Computed values

Ga dangling bond (two As and one O neighbours) near the interface of Al2O3 on Ga-terminated GaAs(001), 0.8 Å into the GaAs from interface 1, the upper cation-terminated (001) face of GaAs against Al2O3, total charge 0, reaction: among the atoms of Ga• + HF, a step that breaks As-Ga, Al-O and F-H and forms Al-F by RPBE (remark: one path at one site in one model; a more direct path may be much lower; not checked against measurements) → E_TS relative to neutral DB + HF(g) 0.67 eV